Computed values

adsorbate-free Rh(111), surface Rh atom (bonded to 9 Rh, and to S of the adsorbate; 0.1 Å above the adsorbate-free surface's top heavy atom; one of 3 alike) beside reacted COS (split into CO (on Rh) and S (on Rh)), at a coverage of 1.01/nm² | RPBE ΔSCF on r²SCAN+rVV10 geometries (remark: its lab check passed, but had no case like this; other products may be lower) | Rh 3d5/2 BE (vs. E_F, one-point calibration to experiment) 307.07 eV | XPS chemical shift of Rh 3d5/2 from the substrate component -0.15 eV